Calculated properties

Task: estimate the r2SCAN meta-GGA result for intermetallic Au₃Al₂ in Pnma.
Answer: interband ε2 at 3 eV 11 and interband ε2 at 5 eV 4.8

Task: estimate the r2SCAN meta-GGA result for VNi₈B₂ (vanadium nickel boride) in C2/m.
Answer: interband ε2 at 0.5 eV 72, interband ε2 at 0.75 eV 53, interband ε2 at 1 eV 52, interband ε2 at 1.25 eV 47, interband ε2 at 1.5 eV 40 and interband ε2 at 2 eV 31